the wet-etch step in which HF in water breaks the Y-O bond of the Y<sub>2</sub>O<sub>3</sub> cluster model Y(OH)<sub>2</sub>(H<sub>2</sub>O)-OY(OH)<sub>2</sub>(H<sub>2</sub>O) (explicit solvation by 3 further H2O, 1 mol dm⁻³ etchant, mechanism in which the metal first coordinates the new ligand) was studied in ωB97M-V/SMD//B3LYP-D4 (remark: this method missed its lab check; the metal has fewer neighbors than in many solids, so may react far more easily than its film; the metal may hold too few waters; ωB97M-V's barriers on metals are below measured ones; forms with a further bridge, which can be much lower, were left out), where its gas-phase electronic part of the Gibbs energy barrier at 25 °C equals 43.7 kJ/mol, its continuum solvation part of the Gibbs energy barrier at 25 °C equals -0.8 kJ/mol, its zero-point part of the Gibbs energy barrier at 25 °C equals -5.1 kJ/mol, its thermal enthalpy part of the Gibbs energy barrier at 25 °C equals -3.3 kJ/mol and its entropic (-TΔS) part of the Gibbs energy barrier at 25 °C equals 5.7 kJ/mol.
the reaction of the F⁻ ion with SiH(SiH<sub>3</sub>)<sub>2</sub>-H (a cluster model of Si) in water that breaks the Si-H bond (1 further explicit water, etchant at 1 mol/L, associative path) was studied in ωB97M-V/SMD//B3LYP-D4 (remark: this method missed its lab check; with so few waters the separated reactants lie too high, so the etchant seems too reactive), where its gas-phase electronic part of the Gibbs energy barrier at 25 °C equals 20.5 kJ/mol, its continuum solvation part of the Gibbs energy barrier at 25 °C equals 37.7 kJ/mol, its zero-point part of the Gibbs energy barrier at 25 °C equals -20.9 kJ/mol, its thermal enthalpy part of the Gibbs energy barrier at 25 °C equals 4.5 kJ/mol and its entropic (-TΔS) part of the Gibbs energy barrier at 25 °C equals 30.3 kJ/mol.
the aqueous oxidation of the Si-Ge bond of Si(SiH3)2(OH)-GeH3 (a cluster model of SiGe) by H2O2 (3 further explicit waters, etchant at 1 mol/L, multistep oxidation) was studied in ωB97M-V/SMD//B3LYP-D4 (remark: this method missed its lab check; ωB97M-V's barriers for Ge and SiGe are far above those from measured etch rates), where its gas-phase electronic part of the Gibbs energy barrier at 25 °C equals -21.5 kJ/mol, its continuum solvation part of the Gibbs energy barrier at 25 °C equals 55.4 kJ/mol, its zero-point part of the Gibbs energy barrier at 25 °C equals 2.0 kJ/mol, its thermal enthalpy part of the Gibbs energy barrier at 25 °C equals -1.3 kJ/mol and its entropic (-TΔS) part of the Gibbs energy barrier at 25 °C equals 57.5 kJ/mol.
the aqueous-phase hydrolysis of the Sn-O linkage by water in the Sn(OH)<sub>2</sub>F-OSn(OH)<sub>3</sub> cluster representing SnO<sub>2</sub> (extra explicit H2O: 3, medium: pure water, reaction: hydrolysis) was studied in ωB97M-V/SMD//B3LYP-D4 (remark: this method missed its lab check; the metal has fewer neighbors than in many solids, so may react far more easily than its film; the metal may hold too few waters; ωB97M-V's barriers on metals are below measured ones; forms with a further bridge, which can be much lower, were left out), where its gas-phase electronic part of the Gibbs energy barrier at 25 °C equals 9.5 kJ/mol, its continuum solvation part of the Gibbs energy barrier at 25 °C equals 36.1 kJ/mol, its zero-point part of the Gibbs energy barrier at 25 °C equals -2.2 kJ/mol, its thermal enthalpy part of the Gibbs energy barrier at 25 °C equals -1.8 kJ/mol and its entropic (-TΔS) part of the Gibbs energy barrier at 25 °C equals 2.9 kJ/mol.
Within ωB97M-V/SMD//B3LYP-D4, the aqueous cleavage of the In-N bond of [In(OH)3-NH2]⁻ (a cluster model of InN in an alkali) by HF with H3O⁺ (route starting with metal binding of the new group, in 1 M pre-associated etchant with 3 extra explicit solvent waters) (remark: this method missed its lab check; the metal has fewer neighbors than in many solids, so may react far more easily than its film; the metal may hold too few waters; ωB97M-V's barriers on metals are below measured ones) is found to have a gas-phase electronic part of the Gibbs energy barrier at 25 °C of 25.6 kJ/mol, a continuum solvation part of the Gibbs energy barrier at 25 °C of 23.2 kJ/mol, a zero-point part of the Gibbs energy barrier at 25 °C of -1.9 kJ/mol, a thermal enthalpy part of the Gibbs energy barrier at 25 °C of -0.3 kJ/mol and an entropic (-TΔS) part of the Gibbs energy barrier at 25 °C of 0.3 kJ/mol.
Within ωB97M-V/SMD//B3LYP-D4, Si–Si oxidation by HO<sub>2</sub>⁻(aq) in silicon modeled as the Si(SiH<sub>3</sub>)<sub>2</sub>(OH)-SiH<sub>3</sub> cluster (stepwise oxidation mechanism, 2 additional explicit waters, etchant concentration 1 mol/L) (remark: this method missed its lab check) is found to have a gas-phase electronic part of the Gibbs energy barrier at 25 °C of 18.0 kJ/mol, a continuum solvation part of the Gibbs energy barrier at 25 °C of 7.0 kJ/mol, a zero-point part of the Gibbs energy barrier at 25 °C of -3.0 kJ/mol, a thermal enthalpy part of the Gibbs energy barrier at 25 °C of 0.2 kJ/mol and an entropic (-TΔS) part of the Gibbs energy barrier at 25 °C of -0.2 kJ/mol.
the aqueous cleavage of the Si-O bond of Si(OH)3-OSiH3 (a cluster model of SiO2) by HF with HCl (3 further explicit waters, etchant at 1 mol/L, its parts already together, associative path) was studied in ωB97M-V/SMD//B3LYP-D4 (remark: this method missed its lab check), where its gas-phase electronic part of the Gibbs energy barrier at 25 °C equals -46.0 kJ/mol, its continuum solvation part of the Gibbs energy barrier at 25 °C equals 26.5 kJ/mol, its zero-point part of the Gibbs energy barrier at 25 °C equals 18.6 kJ/mol, its thermal enthalpy part of the Gibbs energy barrier at 25 °C equals -2.8 kJ/mol and its entropic (-TΔS) part of the Gibbs energy barrier at 25 °C equals 60.8 kJ/mol.
Within ωB97M-V/SMD//B3LYP-D4, Si–O bond cleavage in the silicon oxynitride cluster model Si(NH<sub>2</sub>)<sub>2</sub>(OH)-OSiH<sub>3</sub> by F⁻ in aqueous solution (plus 3 explicit H2O, etchant conc. 1 M, proceeding associatively) (remark: this method missed its lab check) is found to have a gas-phase electronic part of the Gibbs energy barrier at 25 °C of -75.5 kJ/mol, a continuum solvation part of the Gibbs energy barrier at 25 °C of 69.1 kJ/mol, a zero-point part of the Gibbs energy barrier at 25 °C of 12.4 kJ/mol, a thermal enthalpy part of the Gibbs energy barrier at 25 °C of -5.7 kJ/mol and an entropic (-TΔS) part of the Gibbs energy barrier at 25 °C of 67.4 kJ/mol.
the aqueous cleavage of the Si-N bond of Si(OH)3-NH2 (a cluster model of silicon nitride) by acetic acid (plus 3 explicit H2O, etchant conc. 1 M, proceeding associatively) was studied in ωB97M-V/SMD//B3LYP-D4 (remark: this method missed its lab check; ωB97M-V's Si-N barriers are far below those from measured etch rates), where its gas-phase electronic part of the Gibbs energy barrier at 25 °C equals 24.7 kJ/mol, its continuum solvation part of the Gibbs energy barrier at 25 °C equals 16.5 kJ/mol, its zero-point part of the Gibbs energy barrier at 25 °C equals -12.5 kJ/mol, its thermal enthalpy part of the Gibbs energy barrier at 25 °C equals 3.0 kJ/mol and its entropic (-TΔS) part of the Gibbs energy barrier at 25 °C equals -6.7 kJ/mol.
Within ωB97M-V/SMD//B3LYP-D4, aqueous germanium–hydrogen bond oxidation in the Ge(SiH<sub>3</sub>)<sub>2</sub>F–H cluster model of SiGe with HO<sub>2</sub>⁻ as the oxidizing agent (stepwise oxidation mechanism, 3 additional explicit waters, etchant concentration 1 mol/L) (remark: this method missed its lab check; probably too high, as this functional overestimates saddles with a long O-O bond; ωB97M-V's barriers for Ge and SiGe are far above those from measured etch rates) is found to have a gas-phase electronic part of the Gibbs energy barrier at 25 °C of 115.8 kJ/mol, a continuum solvation part of the Gibbs energy barrier at 25 °C of 10.1 kJ/mol, a zero-point part of the Gibbs energy barrier at 25 °C of -8.7 kJ/mol, a thermal enthalpy part of the Gibbs energy barrier at 25 °C of -0.9 kJ/mol and an entropic (-TΔS) part of the Gibbs energy barrier at 25 °C of 1.3 kJ/mol.
Within ωB97M-V/SMD//B3LYP-D4, the aqueous cleavage of the Ge-Ge bond of Ge(OGeH3)3-GeH3 (a cluster model of germanium under its native oxide) by OH⁻ (3 further explicit waters, etchant at 1 mol/L, associative path) (remark: this method missed its lab check; ωB97M-V's barriers for Ge and SiGe are far above those from measured etch rates) is found to have a gas-phase electronic part of the Gibbs energy barrier at 25 °C of -62.1 kJ/mol, a continuum solvation part of the Gibbs energy barrier at 25 °C of 76.7 kJ/mol, a zero-point part of the Gibbs energy barrier at 25 °C of 0.6 kJ/mol, a thermal enthalpy part of the Gibbs energy barrier at 25 °C of -2.5 kJ/mol and an entropic (-TΔS) part of the Gibbs energy barrier at 25 °C of 62.1 kJ/mol.
Within ωB97M-V/SMD//B3LYP-D4, Si–Si oxidation by HO<sub>2</sub>⁻(aq) in silicon modeled as the SiH<sub>2</sub>(OH)-Si(OH)<sub>3</sub> cluster (stepwise oxidation mechanism, 3 additional explicit waters, etchant concentration 1 mol/L) (remark: this method missed its lab check) is found to have a gas-phase electronic part of the Gibbs energy barrier at 25 °C of 85.2 kJ/mol, a continuum solvation part of the Gibbs energy barrier at 25 °C of -49.4 kJ/mol, a zero-point part of the Gibbs energy barrier at 25 °C of -5.4 kJ/mol, a thermal enthalpy part of the Gibbs energy barrier at 25 °C of -0.3 kJ/mol and an entropic (-TΔS) part of the Gibbs energy barrier at 25 °C of 2.8 kJ/mol.
Within ωB97M-V/SMD//B3LYP-D4, the aqueous oxidation of the Si-Si bond of Si(BH3⁻)(SiH3)(OH)-SiH3 (a cluster model of silicon with boron) by HO2⁻ (stepwise oxidation mechanism, 3 additional explicit waters, etchant concentration 1 mol/L) (remark: this method missed its lab check; continuum solvation is poor at so high a charge) is found to have a gas-phase electronic part of the Gibbs energy barrier at 25 °C of 177.0 kJ/mol, a continuum solvation part of the Gibbs energy barrier at 25 °C of -176.5 kJ/mol, a zero-point part of the Gibbs energy barrier at 25 °C of 6.0 kJ/mol, a thermal enthalpy part of the Gibbs energy barrier at 25 °C of -0.2 kJ/mol and an entropic (-TΔS) part of the Gibbs energy barrier at 25 °C of 53.5 kJ/mol.
Within ωB97M-V/SMD//B3LYP-D4, the wet-etch step in which HF in water breaks the In-Sb bond of the InSb cluster model InCl<sub>2</sub>(H<sub>2</sub>O)-SbH<sub>2</sub> (explicit solvation by 3 further H2O, 1 mol dm⁻³ etchant, mechanism in which the metal first coordinates the new ligand) (remark: this method missed its lab check; the metal has fewer neighbors than in many solids, so may react far more easily than its film; the metal may hold too few waters; ωB97M-V's barriers on metals are below measured ones) is found to have a gas-phase electronic part of the Gibbs energy barrier at 25 °C of 51.3 kJ/mol, a continuum solvation part of the Gibbs energy barrier at 25 °C of -0.1 kJ/mol, a zero-point part of the Gibbs energy barrier at 25 °C of -3.1 kJ/mol, a thermal enthalpy part of the Gibbs energy barrier at 25 °C of 0.5 kJ/mol and an entropic (-TΔS) part of the Gibbs energy barrier at 25 °C of 52.0 kJ/mol.
Within ωB97M-V/SMD//B3LYP-D4, the aqueous cleavage of the Hf-O bond of Hf(OH)3-OZr(OH)3 (a cluster model of doped or mixed HfO2) by HF with H3O⁺ (3 further explicit waters, etchant at 1 mol/L, its parts already together, a path on which the metal first binds the new group) (remark: this method missed its lab check; another path, with a much lower barrier, may be taken instead; the metal has fewer neighbors than in many solids, so may react far more easily than its film; the metal may hold too few waters; ωB97M-V's barriers on metals are below measured ones; forms with a further bridge, which can be much lower, were left out) is found to have a gas-phase electronic part of the Gibbs energy barrier at 25 °C of 94.2 kJ/mol, a continuum solvation part of the Gibbs energy barrier at 25 °C of -32.3 kJ/mol, a zero-point part of the Gibbs energy barrier at 25 °C of 4.1 kJ/mol, a thermal enthalpy part of the Gibbs energy barrier at 25 °C of -4.2 kJ/mol and an entropic (-TΔS) part of the Gibbs energy barrier at 25 °C of 8.6 kJ/mol.
the breaking of the Si-N bond by F⁻(aq) in silicon nitride modeled as the cluster SiF<sub>3</sub>-NHSiH<sub>3</sub> (no further explicit waters, etchant at 1 mol/L, associative path) was studied in ωB97M-V/SMD//B3LYP-D4 (remark: this method missed its lab check; rough, as its top isn't a saddle; with so few waters the separated reactants lie too high, so the etchant seems too reactive; ωB97M-V's Si-N barriers are far below those from measured etch rates), where its gas-phase electronic part of the Gibbs energy barrier at 25 °C equals 256.0 kJ/mol, its continuum solvation part of the Gibbs energy barrier at 25 °C equals -19.1 kJ/mol, its zero-point part of the Gibbs energy barrier at 25 °C equals -11.7 kJ/mol, its thermal enthalpy part of the Gibbs energy barrier at 25 °C equals 2.9 kJ/mol and its entropic (-TΔS) part of the Gibbs energy barrier at 25 °C equals -8.1 kJ/mol.